According to r²SCAN+rVV10, Pm-3m TiRu(110) on F-43m HfPdSn(110) has a minimum distance across the interface d$_{min}$ of 2.66 Å and an interface dipole (ID) of 0.101 eV.
At the r²SCAN+rVV10 with HSE06 band edges level, a film of C2/c Ta$_2$O$_5$(100) on P6$_3$/mmc MoS$_2$(0001) shows a valence band lineup (Ta$_2$O$_5$ measured from MoS$_2$) of -3.02 eV and a conduction band lineup (Ta$_2$O$_5$ measured from MoS$_2$) of 0.223 eV.